Relaxed structures from a DFT study of Br on Sb's site in GaAlSb2 (P-4m2)

They can include metastable forms and reference structures, such as a clean host or a free molecule. Learned potentials proposed many of the starting structures, and made any amorphous part.

A periodic cell (Al24BrGa24Sb47, charge -1, atomic moments summing to 0.5 μB), relaxed in r2SCAN+rVV10:
96
Lattice="8.6766 0 -12.2576 4.3383 13.0149 -6.1288 8.6766 4.3383 12.2576" pbc="T T T"
Al 10.916 10.83 -15.369
Al 10.829 6.523 -15.286
Sb 10.83 8.69 -13.758
Sb 10.811 12.896 -13.68
Sb 15.219 12.91 -13.658
Ga 8.689 8.502 -12.182
Ga 13.001 8.674 -12.235
Ga 8.644 12.934 -12.186
Ga 13.007 13.005 -12.187
Sb 8.684 6.167 -10.861
Sb 13.008 6.503 -10.71
Sb 8.65 10.74 -10.705
Sb 13.001 10.828 -10.677
Sb 17.371 15.174 -10.71
Br 8.667 2.273 -9.524
Al 6.596 6.513 -9.237
Al 10.772 6.489 -9.243
Al 6.499 10.827 -9.165
Al 10.809 10.845 -9.161
Al 15.188 10.842 -9.161
Al 15.204 15.192 -9.165
Al 6.294 2.169 -8.819
Al 11.041 2.164 -8.83
Sb 10.804 8.65 -7.666
Sb 6.477 13.019 -7.687
Sb 6.496 8.661 -7.635
Sb 15.179 8.666 -7.632
Sb 10.812 13.025 -7.626
Sb 15.182 13.018 -7.63
Sb 10.889 4.434 -7.532
Sb 6.451 4.455 -7.535
Ga 12.976 8.672 -6.152
Ga 8.666 4.362 -6.066
Ga 13.061 4.363 -6.057
Ga 8.657 8.682 -6.108
Ga 8.61 12.997 -6.137
Ga 12.993 13.016 -6.123
Ga 17.368 13.018 -6.123
Ga 4.297 4.428 -6.03
Ga 4.357 8.836 -6.049
Sb 4.334 11.17 -4.729
Sb 4.373 2.168 -4.639
Sb 8.683 2.178 -4.562
Sb 12.995 6.54 -4.595
Sb 8.646 10.848 -4.578
Sb 12.996 10.839 -4.616
Sb 17.356 10.845 -4.605
Sb 12.989 15.173 -4.576
Sb 17.364 15.181 -4.588
Sb 8.653 6.531 -4.545
Sb 4.314 6.618 -4.549
Al 2.241 2.156 -3.1
Al 15.142 6.516 -3.084
Al 10.835 10.834 -3.057
Al 15.174 10.836 -3.081
Al 6.418 10.853 -3.104
Al 6.497 2.175 -3.041
Al 6.477 6.519 -3.007
Al 10.841 6.513 -3.032
Al 15.187 15.159 -3.046
Sb 2.161 4.319 -1.571
Sb 15.207 4.35 -1.564
Sb 15.208 8.673 -1.56
Sb 6.491 4.333 -1.478
Sb 10.862 4.346 -1.484
Sb 6.495 8.71 -1.5
Sb 10.856 8.678 -1.485
Sb 10.852 13.003 -1.511
Sb 15.217 12.984 -1.509
Ga 17.347 5.075 -0.061
Ga 17.362 7.919 -0.098
Ga 8.679 4.332 0.027
Ga 13.074 4.32 -0.012
Ga 4.28 4.351 -0.005
Ga 8.676 8.686 0.025
Ga 13.071 8.691 -0.015
Ga 13.039 13.005 -0.005
Ga 8.728 12.974 0.072
Sb 4.237 2.165 1.529
Sb 8.713 6.508 1.549
Sb 13.118 6.506 1.521
Sb 13.05 10.843 1.537
Sb 13.025 15.174 1.519
Sb 8.716 10.824 1.599
Al 6.446 2.159 3.069
Al 6.518 6.504 3.073
Al 10.919 6.505 3.071
Al 10.903 10.849 3.114
Al 10.867 15.182 3.076
Sb 6.508 4.332 4.616
Sb 10.86 4.327 4.61
Sb 10.861 8.669 4.634
Sb 10.882 13.03 4.641
Ga 8.688 4.339 6.133
Ga 8.678 8.66 6.146
Sb 8.684 6.497 7.674

A periodic cell (Al24BrGa24Sb47, charge +1, atomic moments summing to 0.5 μB), relaxed in r2SCAN+rVV10:
96
Lattice="8.6766 0 -12.2576 4.3383 13.0149 -6.1288 8.6766 4.3383 12.2576" pbc="T T T"
Sb 10.856 8.668 -13.779
Sb 10.876 12.982 -13.782
Sb 15.142 12.984 -13.785
Ga 13.02 8.682 -12.25
Ga 13.011 13.013 -12.216
Sb 13.041 6.518 -10.723
Sb 8.682 6.585 -10.681
Sb 13.011 10.837 -10.714
Sb 8.689 10.856 -10.744
Sb 17.34 15.164 -10.746
Br 8.679 2.511 -10.321
Al 10.884 6.521 -9.178
Al 15.187 10.845 -9.185
Al 10.841 10.85 -9.18
Al 15.194 15.181 -9.177
Al 6.461 2.205 -9.053
Al 10.893 2.209 -9.05
Sb 15.188 8.674 -7.651
Sb 6.508 12.978 -7.674
Sb 6.502 4.389 -7.592
Sb 10.853 4.391 -7.587
Sb 6.507 8.679 -7.64
Sb 10.843 8.683 -7.638
Sb 10.842 13.013 -7.631
Sb 15.184 13.009 -7.642
Ga 13.045 4.343 -6.095
Ga 8.674 4.351 -6.075
Ga 8.674 8.669 -6.116
Ga 13.022 8.671 -6.129
Ga 8.655 12.987 -6.138
Ga 13.017 13.011 -6.119
Ga 17.357 13.011 -6.131
Sb 4.347 2.158 -4.604
Sb 8.678 2.17 -4.579
Sb 4.339 6.49 -4.587
Sb 8.671 6.519 -4.569
Sb 13.015 6.517 -4.591
Sb 4.333 10.817 -4.632
Sb 8.674 10.837 -4.596
Sb 13.011 10.835 -4.607
Sb 17.356 10.835 -4.615
Sb 12.978 15.176 -4.596
Sb 17.341 15.174 -4.603
Al 15.197 6.463 -3.083
Al 6.487 10.821 -3.087
Al 10.847 10.835 -3.06
Al 15.186 10.844 -3.081
Al 19.516 10.847 -3.07
Al 15.164 15.175 -3.071
Al 19.528 15.158 -3.091
Al 6.503 2.162 -3.046
Al 6.497 6.505 -3.037
Al 10.851 6.503 -3.044
Sb 15.174 4.298 -1.56
Sb 2.222 4.3 -1.547
Sb 6.508 4.33 -1.506
Sb 10.848 4.335 -1.507
Sb 15.14 8.644 -1.542
Sb 6.511 8.679 -1.51
Sb 10.845 8.672 -1.509
Sb 10.836 13.005 -1.529
Sb 15.18 13.004 -1.531
Ga 17.359 9.048 -0.229
Ga 4.355 4.348 0.032
Ga 8.68 4.33 0.015
Ga 13.035 4.311 -0.015
Ga 8.678 8.671 0.015
Ga 12.999 8.691 0.029
Ga 8.662 13.008 -0.019
Ga 13.011 13.021 -0.013
Ga 17.357 13.054 -0.024
Sb 4.265 2.153 1.514
Sb 8.715 6.5 1.531
Sb 13.093 6.494 1.506
Sb 8.668 10.847 1.518
Sb 13.004 10.861 1.524
Sb 13.018 15.179 1.513
Al 10.839 15.152 3.037
Al 15.189 15.164 3.042
Al 6.458 2.161 3.068
Al 6.542 6.505 3.073
Al 10.901 6.499 3.061
Al 10.834 10.846 3.063
Al 15.155 10.859 3.076
Sb 6.507 4.332 4.603
Sb 10.857 4.33 4.595
Sb 10.855 8.671 4.594
Sb 10.845 13.006 4.604
Ga 8.685 4.327 6.115
Ga 13.02 4.342 6.116
Ga 8.685 8.67 6.115
Ga 13.007 12.984 6.129
Ga 13.004 17.324 6.097
Ga 12.989 8.672 6.158
Sb 8.678 6.5 7.631
Al 10.839 6.453 9.167

A periodic cell (Al24BrGa24Sb47), relaxed in r2SCAN+rVV10 with forces of up to 0.12 eV/Å left:
96
Lattice="8.6766 0 -12.2576 4.3383 13.0149 -6.1288 8.6766 4.3383 12.2576" pbc="T T T"
Al 10.837 6.513 -15.308
Sb 15.111 13.292 -14.019
Sb 10.851 8.679 -13.762
Sb 10.774 12.95 -13.677
Ga 13.064 13.066 -12.331
Ga 13.03 8.694 -12.243
Ga 9.61 4.162 -11.422
Sb 13.035 10.903 -10.774
Sb 17.32 15.193 -10.766
Sb 12.999 6.516 -10.735
Sb 8.714 6.564 -10.677
Sb 8.655 10.826 -10.679
Br 8.156 1.498 -10.55
Al 10.703 2.596 -9.546
Al 10.874 10.928 -9.207
Al 15.187 10.878 -9.208
Al 10.86 6.652 -9.118
Sb 6.539 4.318 -7.679
Sb 15.196 8.715 -7.653
Sb 10.866 4.446 -7.627
Sb 6.507 8.661 -7.636
Sb 10.912 8.808 -7.609
Sb 6.516 13.047 -7.62
Sb 15.179 13.034 -7.645
Sb 10.866 13.068 -7.629
Ga 8.695 4.356 -6.118
Ga 13.034 4.385 -6.096
Ga 8.702 8.72 -6.145
Ga 13.062 8.743 -6.078
Ga 8.702 13.038 -6.097
Ga 13.039 13.02 -6.079
Ga 17.337 13.003 -6.109
Sb 4.321 2.175 -4.574
Sb 8.677 2.178 -4.616
Sb 4.339 6.449 -4.596
Sb 8.693 6.55 -4.629
Sb 13.053 6.56 -4.573
Sb 4.317 10.704 -4.567
Sb 17.333 10.849 -4.564
Sb 8.681 10.868 -4.593
Sb 13.015 15.223 -4.602
Sb 17.329 15.179 -4.598
Sb 13.088 10.867 -4.513
Al 6.52 2.213 -3.06
Al 10.838 2.188 -3.061
Al 10.859 6.548 -3.073
Al 6.532 6.59 -3.089
Al 10.862 10.867 -3.06
Al 6.508 10.956 -3.059
Al 15.201 6.662 -2.979
Al 15.169 15.189 -3.04
Al 19.479 15.177 -3.045
Al 15.236 10.713 -2.901
Sb 6.603 4.414 -1.566
Sb 15.088 4.352 -1.61
Sb 2.214 4.36 -1.498
Sb 10.865 4.368 -1.537
Sb 10.882 8.702 -1.516
Sb 6.514 8.758 -1.532
Sb 10.841 13.043 -1.527
Sb 15.178 13.003 -1.518
Sb 15.521 8.631 -1.225
Ga 4.446 4.372 -0.079
Ga 13.135 8.704 -0.085
Ga 8.578 13.101 -0.138
Ga 12.999 4.335 0.024
Ga 8.718 4.379 0.004
Ga 8.695 8.719 -0.01
Ga 13.013 13.021 0.015
Ga 17.343 13.022 0
Ga 17.286 17.332 0.085
Sb 8.638 10.931 1.448
Sb 4.372 2.231 1.487
Sb 8.649 6.548 1.521
Sb 12.932 6.545 1.484
Sb 13.01 10.836 1.512
Sb 13.003 15.2 1.527
Al 10.814 10.879 3.011
Al 10.808 15.154 3.028
Al 6.51 2.2 3.075
Al 6.486 6.542 3.067
Al 10.801 6.519 3.073
Al 15.184 10.845 3.05
Al 15.152 15.18 3.098
Al 14.93 6.403 3.183
Sb 6.503 4.373 4.61
Sb 10.826 4.35 4.628
Sb 10.829 8.709 4.579
Sb 10.824 13.008 4.609
Ga 12.919 16.93 5.893
Ga 8.657 4.37 6.149
Ga 13.01 8.646 6.097
Ga 8.686 8.706 6.139
Ga 13.003 12.916 6.116
Sb 8.653 6.539 7.67
Al 10.815 6.548 9.212

A periodic cell (Al24BrGa24Sb47), relaxed in r2SCAN+rVV10 with forces of up to 0.11 eV/Å left:
96
Lattice="8.6766 0 -12.2576 4.3383 13.0149 -6.1288 8.6766 4.3383 12.2576" pbc="T T T"
Al 10.861 10.816 -15.34
Sb 10.862 8.661 -13.783
Sb 10.884 12.991 -13.787
Sb 15.17 12.979 -13.771
Ga 8.697 8.697 -12.282
Ga 13.034 8.687 -12.265
Ga 8.697 12.994 -12.272
Ga 13.02 13.013 -12.227
Sb 13.052 6.529 -10.721
Sb 8.691 6.566 -10.682
Sb 8.683 10.839 -10.739
Sb 13.03 10.842 -10.717
Sb 17.4 15.182 -10.708
Br 8.693 2.205 -10.501
Al 10.888 6.517 -9.183
Al 6.498 6.556 -9.162
Al 10.847 10.836 -9.203
Al 15.205 10.854 -9.185
Al 15.216 15.186 -9.191
Al 6.522 2.173 -9.12
Al 10.853 2.161 -9.107
Al 6.529 10.918 -9.138
Sb 6.536 4.368 -7.644
Sb 10.835 4.359 -7.633
Sb 6.489 8.715 -7.611
Sb 10.842 8.685 -7.645
Sb 15.201 8.686 -7.644
Sb 10.888 13.001 -7.644
Sb 15.21 13.025 -7.643
Sb 6.559 13.095 -7.604
Ga 4.349 4.28 -6.134
Ga 13.024 4.32 -6.112
Ga 8.68 4.353 -6.092
Ga 8.672 8.673 -6.119
Ga 13.021 8.681 -6.144
Ga 8.721 13.005 -6.136
Ga 13.047 13.013 -6.121
Ga 17.391 13.023 -6.141
Ga 4.353 8.601 -5.998
Sb 4.374 2.143 -4.614
Sb 8.696 2.178 -4.587
Sb 4.356 6.395 -4.551
Sb 8.681 6.522 -4.571
Sb 13 6.525 -4.621
Sb 4.354 10.839 -4.566
Sb 8.702 10.849 -4.594
Sb 13.029 10.843 -4.602
Sb 17.368 10.859 -4.602
Sb 12.994 15.176 -4.579
Sb 17.351 15.188 -4.601
Al 2.194 2.138 -3.094
Al 2.172 6.483 -3.051
Al 15.171 6.497 -3.098
Al 6.522 10.811 -3.071
Al 10.866 10.841 -3.052
Al 15.2 10.87 -3.067
Al 15.183 15.185 -3.063
Al 6.525 2.154 -3.048
Al 6.516 6.475 -3.02
Al 10.859 6.505 -3.041
Sb 2.216 4.299 -1.519
Sb 6.508 4.312 -1.486
Sb 10.819 4.335 -1.504
Sb 15.141 4.447 -1.463
Sb 6.537 8.667 -1.504
Sb 10.853 8.678 -1.503
Sb 15.134 8.675 -1.547
Sb 10.848 13.014 -1.511
Sb 15.187 13.024 -1.51
Ga 17.35 8.986 -0.199
Ga 4.353 4.344 0.049
Ga 8.672 4.326 0.033
Ga 12.981 4.338 0
Ga 8.69 8.667 0.031
Ga 13.005 8.719 0.039
Ga 8.678 13.038 0.005
Ga 13.016 13.068 0.015
Sb 4.292 2.158 1.538
Sb 13.084 6.523 1.524
Sb 8.69 10.865 1.528
Sb 13.021 10.895 1.541
Sb 8.727 6.504 1.553
Sb 13.039 15.221 1.554
Al 6.475 2.169 3.09
Al 6.547 6.513 3.081
Al 10.911 6.521 3.085
Al 10.851 10.882 3.09
Al 10.892 15.271 3.149
Sb 6.512 4.348 4.615
Sb 10.866 4.347 4.6
Sb 10.856 8.693 4.616
Sb 10.902 13.045 4.641
Ga 13.01 15.97 5.125
Ga 8.695 4.336 6.123
Ga 8.688 8.678 6.144
Sb 8.685 6.51 7.653

A periodic cell (Al12BrGa12Sb23), relaxed in r2SCAN+rVV10 with forces of up to 0.16 eV/Å left:
48
Lattice="-4.3383 -8.6766 -6.1288 4.3383 -8.6766 6.1288 -8.6766 4.3383 6.1288" pbc="T T T"
Al -2.22 -10.903 -3.118
Al -2.123 -6.462 -2.901
Al -6.609 -6.442 -2.907
Sb -2.218 -13.089 -1.57
Sb -6.472 -8.709 -1.555
Sb -2.209 -8.736 -1.547
Sb -6.566 -4.273 -1.414
Sb -2.134 -4.286 -1.429
Ga -4.343 -8.688 0.022
Ga -8.799 -4.356 -0.019
Ga -4.343 -4.331 0.05
Ga 0.065 -16.937 0.274
Sb 0.005 -2.097 1.434
Sb -4.339 -10.865 1.521
Sb 0.011 -10.777 1.545
Sb -8.702 -6.537 1.494
Sb -4.337 -6.527 1.537
Sb 0.003 -6.509 1.514
Sb -8.787 -2.185 1.505
Sb -4.361 -2.164 1.545
Br -0.028 -14.357 2.198
Al -6.536 -6.552 3.039
Al -6.572 -2.209 3.043
Al -2.122 -2.203 3.013
Al -6.516 -10.971 3.051
Al -2.181 -10.853 3.071
Al -2.158 -6.529 3.07
Sb -6.594 -13.116 4.579
Sb -6.478 -8.758 4.562
Sb -2.147 -8.694 4.608
Sb 2.3 -8.746 4.619
Sb -6.512 -4.383 4.576
Sb -2.164 -4.348 4.585
Sb -6.524 -0.043 4.57
Ga -8.693 -8.358 5.908
Ga -4.327 -8.684 6.123
Ga 0.094 -8.739 6.051
Ga -4.334 -4.359 6.111
Ga -0.011 -4.353 6.136
Ga -8.685 -4.294 6.091
Ga -4.348 -0.022 6.085
Ga -8.63 0.029 6.19
Sb 0.086 -6.562 7.589
Sb -4.303 -6.532 7.628
Sb -4.337 -2.187 7.618
Al -2.095 -6.554 9.152
Al -6.463 -6.518 9.187
Al -6.503 -2.291 9.179

A periodic cell (Al12BrGa12Sb23, charge -1, atomic moments summing to 0.5 μB), relaxed in r2SCAN+rVV10 with forces of up to 0.11 eV/Å left:
48
Lattice="-4.3383 -8.6766 -6.1288 4.3383 -8.6766 6.1288 -8.6766 4.3383 6.1288" pbc="T T T"
Br -5.037 -7.42 -4.343
Al -2.146 -10.819 -2.918
Al -6.827 -6.611 -2.902
Sb -2.223 -8.396 -1.765
Sb -6.478 -4.33 -1.579
Sb -2.168 -4.251 -1.633
Sb -6.61 -8.747 -1.386
Sb -1.886 -12.989 -1.322
Ga -4.229 -12.947 -0.075
Ga -4.275 -8.616 -0.072
Ga -0.095 -8.641 -0.117
Ga -4.286 -4.312 -0.053
Ga -8.639 -4.325 0.018
Sb -0.013 -10.857 1.381
Sb -4.31 -10.79 1.472
Sb -4.321 -6.463 1.485
Sb 0.018 -6.518 1.485
Sb -4.339 -2.158 1.498
Sb -8.681 -2.121 1.486
Sb -8.701 -6.485 1.561
Sb 0.038 -2.304 1.575
Al -11.143 -1.783 2.576
Al -2.118 -10.826 2.99
Al -6.482 -10.737 3.03
Al 2.079 -10.734 2.99
Al -6.482 -6.46 3.041
Al -2.147 -6.47 3.025
Al -6.516 -2.126 3.041
Al 2.146 -6.346 3.116
Al -2.188 -2.149 3.062
Sb -2.112 -8.656 4.538
Sb -6.472 -12.932 4.586
Sb -6.48 -8.605 4.586
Sb 2.093 -8.6 4.553
Sb -6.512 -4.29 4.577
Sb -2.134 -4.32 4.593
Sb -6.51 0.044 4.587
Ga -8.723 3.887 5.851
Ga -4.279 -8.671 6.036
Ga -0.015 -8.656 6.15
Ga -4.331 -4.334 6.112
Ga -8.713 -0.047 6.068
Ga -4.426 -0.027 6.244
Ga -8.19 -9.09 6.686
Sb -4.383 -6.509 7.616
Sb -0.106 -6.443 7.607
Sb -4.373 -2.212 7.705
Al -2.239 -6.452 9.181

A periodic cell (Al12BrGa12Sb23, charge +2), relaxed in HSE06:
48
Lattice="-4.3383 -8.6766 -6.1288 4.3383 -8.6766 6.1288 -8.6766 4.3383 6.1288" pbc="T T T"
Al -6.547 -6.505 -2.963
Al -2.13 -6.507 -2.973
Sb -2.22 -13.023 -1.557
Sb -6.48 -8.697 -1.516
Sb -2.199 -8.703 -1.517
Sb -6.479 -4.315 -1.507
Sb -2.195 -4.309 -1.52
Ga -4.358 -12.991 0.02
Ga -4.341 -8.676 0.042
Ga -8.659 -4.362 0.018
Ga -4.335 -4.339 0.044
Sb -4.329 -10.846 1.544
Sb -8.668 -6.526 1.515
Sb -4.323 -6.51 1.541
Sb -0.004 -6.51 1.526
Sb -8.729 -2.174 1.505
Sb -4.374 -2.176 1.548
Sb 0.008 -10.784 1.573
Sb -0.024 -2.235 1.568
Br 0.005 -15.173 1.759
Al -6.527 -10.844 3.03
Al -10.826 -6.498 3.042
Al -2.18 -10.834 3.089
Al -6.504 -6.494 3.053
Al -2.16 -6.505 3.079
Al -6.559 -2.177 3.071
Al -2.213 -2.177 3.081
Sb -6.447 -13.008 4.563
Sb -6.446 -8.69 4.574
Sb -2.162 -8.67 4.61
Sb 2.111 -8.662 4.572
Sb -6.51 -4.343 4.592
Sb -2.165 -4.341 4.602
Sb -6.509 -0.002 4.58
Ga -8.668 -8.317 5.89
Ga -8.673 3.963 5.874
Ga -8.673 -4.306 6.103
Ga -4.339 -4.339 6.111
Ga -8.671 -0.035 6.102
Ga -4.348 0.005 6.105
Ga -4.313 -8.662 6.153
Ga -0.02 -8.704 6.159
Sb -4.293 -6.492 7.644
Sb 0.068 -6.506 7.629
Sb -4.332 -2.167 7.615
Al -6.482 -2.164 9.147
Al -6.453 -6.51 9.173
Al -2.117 -6.525 9.174

A periodic cell (Al12BrGa12Sb23, charge +1, net moment 1 μB), relaxed in HSE06:
48
Lattice="-4.3383 -8.6766 -6.1288 4.3383 -8.6766 6.1288 -8.6766 4.3383 6.1288" pbc="T T T"
Al -6.56 -6.471 -2.93
Al -2.112 -6.484 -2.922
Sb -2.218 -13.056 -1.584
Sb -6.468 -8.701 -1.531
Sb -2.188 -8.726 -1.532
Sb -6.502 -4.296 -1.467
Sb -2.16 -4.296 -1.483
Ga -4.342 -13.008 0.012
Ga -4.328 -8.681 0.03
Ga -8.707 -4.356 0.003
Ga -4.326 -4.331 0.047
Sb -4.322 -10.854 1.533
Sb -8.669 -6.53 1.507
Sb -4.321 -6.513 1.537
Sb 0 -6.537 1.512
Sb -8.744 -2.178 1.514
Sb -0.003 -2.193 1.493
Sb 0.012 -10.824 1.556
Sb -4.352 -2.169 1.551
Br 0.004 -14.874 1.932
Al -6.51 -10.901 3.038
Al -10.851 -6.526 3.015
Al -6.506 -6.519 3.048
Al -2.155 -2.186 3.05
Al -2.171 -10.844 3.082
Al -2.152 -6.517 3.074
Al -6.55 -2.187 3.062
Sb 2.176 -8.725 4.548
Sb -6.483 -13.066 4.55
Sb -6.451 -8.721 4.561
Sb -2.147 -8.681 4.608
Sb -6.499 -4.36 4.583
Sb -2.156 -4.344 4.592
Sb -6.508 -0.017 4.577
Ga -8.68 -8.349 5.879
Ga -4.312 -8.676 6.139
Ga 0.044 -8.721 6.106
Ga -8.666 -4.337 6.103
Ga -4.327 -4.349 6.111
Ga -8.65 -0.026 6.137
Ga -4.338 -0.008 6.097
Sb -4.279 -6.514 7.636
Sb 0.094 -6.535 7.607
Sb -4.325 -2.175 7.618
Al -6.492 -2.228 9.149
Al -6.448 -6.535 9.158
Al -2.088 -6.544 9.157
Ga -4.319 -4.391 12.197

A periodic cell (Al12BrGa12Sb23), relaxed in HSE06:
48
Lattice="-4.3383 -8.6766 -6.1288 4.3383 -8.6766 6.1288 -8.6766 4.3383 6.1288" pbc="T T T"
Br -4.332 -6.453 -3.542
Al -2.242 -10.786 -3.138
Al -6.689 -6.496 -2.719
Al -1.983 -6.472 -2.689
Sb -2.184 -13.027 -1.683
Sb -6.536 -8.753 -1.411
Sb -2.111 -8.765 -1.436
Sb -6.559 -4.238 -1.4
Sb -2.13 -4.196 -1.41
Ga -4.262 -13.023 -0.061
Ga -4.309 -8.675 0.039
Ga 0.05 -8.873 0.076
Ga -8.763 -4.314 0.058
Ga -4.341 -4.302 0.069
Ga 0.037 -4.111 0.079
Sb 0.062 -11.258 1.372
Sb -0.036 -6.502 1.397
Sb 0 -1.739 1.393
Sb -4.214 -10.881 1.477
Sb -8.703 -6.509 1.533
Sb -4.326 -6.501 1.548
Sb -8.779 -2.13 1.553
Sb -4.356 -2.144 1.595
Al -6.387 -10.863 2.956
Al -2.024 -10.888 3.006
Al -2.121 -6.513 3.049
Al 2.063 -6.539 2.972
Al -2.093 -2.122 3.02
Al -6.522 -6.497 3.05
Al -6.576 -2.166 3.099
Sb -6.471 -13 4.51
Sb -6.466 -8.718 4.499
Sb 2.124 -8.713 4.475
Sb -2.106 -4.32 4.549
Sb -2.111 -8.709 4.563
Sb -6.502 -4.357 4.609
Sb -6.521 0.022 4.61
Ga -8.701 -12.294 5.796
Ga -8.68 -9.462 5.796
Ga -4.318 -8.689 6.062
Ga 0.043 -8.71 6.117
Ga -4.286 -4.327 6.08
Ga -4.392 -0.042 6.195
Sb -4.273 -6.523 7.589
Sb 0.114 -6.51 7.628
Sb -4.34 -2.216 7.685
Al -6.498 -6.565 9.073
Al -2.104 -6.525 9.146

A periodic cell (Al12BrGa12Sb23, charge -1, net moment 1 μB), relaxed in HSE06:
48
Lattice="-4.3383 -8.6766 -6.1288 4.3383 -8.6766 6.1288 -8.6766 4.3383 6.1288" pbc="T T T"
Br -4.339 -6.356 -3.419
Al -2.254 -10.822 -3.132
Al -6.72 -6.495 -2.726
Al -1.961 -6.472 -2.685
Sb -2.135 -13.015 -1.66
Sb -6.54 -8.761 -1.43
Sb -2.105 -8.774 -1.446
Sb -6.575 -4.231 -1.406
Sb -2.095 -4.186 -1.422
Ga -4.242 -13.014 -0.085
Ga -4.309 -8.677 0.026
Ga -8.796 -4.318 0.027
Ga -4.326 -4.296 0.027
Ga 0.046 -8.86 0.091
Ga 0.048 -4.159 0.108
Sb 0.045 -11.2 1.393
Sb -0.007 -6.523 1.435
Sb -0.009 -1.828 1.411
Sb -4.241 -10.879 1.482
Sb -8.708 -6.505 1.525
Sb -4.314 -6.485 1.514
Sb -8.787 -2.129 1.533
Sb -4.361 -2.144 1.572
Al -6.405 -10.866 2.988
Al -2.047 -10.869 3.006
Al -6.503 -6.492 3.023
Al -2.125 -6.519 3.045
Al 2.088 -6.542 3.017
Al -2.106 -2.157 3.018
Al -6.579 -2.163 3.084
Sb -6.527 -13.02 4.518
Sb -6.486 -8.686 4.48
Sb 2.192 -8.721 4.497
Sb -2.124 -8.704 4.573
Sb -6.511 -4.355 4.6
Sb -2.12 -4.335 4.561
Sb -6.524 0.027 4.599
Ga -8.695 -12.306 6.02
Ga -8.653 -9.417 5.954
Ga -4.349 -8.67 6.041
Ga 0.076 -8.716 6.073
Ga -4.299 -4.332 6.09
Ga -4.393 -0.045 6.189
Sb -4.281 -6.524 7.599
Sb 0.118 -6.519 7.593
Sb -4.341 -2.214 7.688
Al -6.513 -6.528 9.082
Al -2.087 -6.508 9.135

A periodic cell (Al12BrGa12Sb23, charge -2), relaxed in HSE06:
48
Lattice="-4.3383 -8.6766 -6.1288 4.3383 -8.6766 6.1288 -8.6766 4.3383 6.1288" pbc="T T T"
Br -4.332 -6.465 -3.405
Al -2.248 -10.732 -3.118
Al -6.598 -6.487 -2.82
Sb -2.207 -13.042 -1.744
Sb -6.601 -8.707 -1.411
Sb -2.11 -8.746 -1.441
Sb -6.609 -4.279 -1.383
Sb -2.125 -4.249 -1.428
Ga -4.321 -8.663 0.001
Ga -4.338 -4.296 0.034
Ga -8.787 -4.258 0.093
Ga -0.036 -9.103 0.178
Ga -0.07 -3.885 0.19
Sb -0.037 -6.513 1.17
Sb 0.052 -11.485 1.426
Sb -4.24 -10.883 1.445
Sb -0.008 -1.517 1.447
Sb -8.739 -6.5 1.516
Sb -4.346 -6.497 1.537
Sb -8.879 -2.085 1.584
Sb -4.379 -2.133 1.577
Al -6.418 -10.872 2.93
Al 1.995 -6.553 2.874
Al -2.059 -6.507 2.937
Al -2.058 -10.963 3.006
Al -6.552 -6.491 3.043
Al -2.125 -2.049 3.005
Al -6.655 -2.144 3.059
Al -9.39 -2.152 4.327
Sb 2.121 -8.719 4.403
Sb -6.508 -12.983 4.519
Sb -6.501 -8.732 4.485
Sb -2.098 -8.704 4.474
Sb -2.12 -4.311 4.467
Sb -6.612 -4.343 4.594
Sb -6.641 0.036 4.619
Ga -8.742 -12.228 5.825
Ga -8.717 -9.495 5.839
Ga -4.293 -8.738 6.011
Ga 0.049 -4.358 6.023
Ga -4.337 -4.338 5.996
Ga 0.042 -8.716 6.069
Ga -4.47 -0.031 6.163
Sb -4.271 -6.537 7.526
Sb 0.095 -6.514 7.606
Sb -4.367 -2.231 7.633
Al -6.47 -6.652 9.067
Al -2.131 -6.521 9.141

A periodic cell (Al12BrGa12Sb23, charge -3, net moment 1 μB), relaxed in HSE06:
48
Lattice="-4.3383 -8.6766 -6.1288 4.3383 -8.6766 6.1288 -8.6766 4.3383 6.1288" pbc="T T T"
Br -4.316 -6.458 -3.358
Al -2.267 -10.775 -3.116
Al -6.594 -6.487 -2.835
Sb -2.175 -13.039 -1.74
Sb -2.112 -8.761 -1.459
Sb -2.113 -4.242 -1.458
Sb -6.597 -8.714 -1.427
Sb -6.607 -4.274 -1.401
Ga -4.318 -8.669 -0.008
Ga -4.324 -4.285 0.007
Ga -8.803 -4.264 0.054
Ga -0.044 -9.071 0.177
Ga -0.066 -3.919 0.179
Sb -0.023 -6.508 1.183
Sb 0.031 -11.408 1.432
Sb -4.261 -10.882 1.456
Sb -8.741 -6.49 1.515
Sb -4.334 -6.481 1.507
Sb -0.026 -1.606 1.465
Sb -8.878 -2.086 1.55
Sb -4.392 -2.132 1.571
Al 2.004 -6.553 2.892
Al -2.059 -6.505 2.936
Al -6.431 -10.872 2.962
Al -2.068 -10.929 3.009
Al -6.532 -6.495 3.022
Al -2.141 -2.086 3.011
Al -6.676 -2.145 3.064
Al -9.393 -2.161 4.299
Sb 2.151 -8.73 4.39
Sb -6.539 -13.013 4.51
Sb -6.517 -8.705 4.477
Sb -2.107 -8.689 4.486
Sb -2.136 -4.326 4.489
Sb -6.61 -4.35 4.588
Sb -6.626 0.048 4.606
Ga -8.756 -12.251 5.955
Ga -8.709 -9.489 5.962
Ga -4.318 -8.715 5.992
Ga 0.072 -8.727 6.034
Ga -4.347 -4.348 6.018
Ga 0.072 -4.345 6.001
Ga -4.46 -0.024 6.161
Sb -4.275 -6.54 7.547
Sb 0.125 -6.522 7.567
Sb -4.365 -2.225 7.635
Al -6.5 -6.616 9.064
Al -2.09 -6.512 9.12
